Crystal & Space group & Functional & rms Fermi velocity [10⁵ m/s] & ħω_p,a [eV] & Plasma frequency along the b axis [eV] & Plasma frequency along the c axis [eV] \\
\hline
Zr2Co2Pb & P4/mbm & r2SCAN & 4.31 & 1.77 & 1.77 & 3.84 \\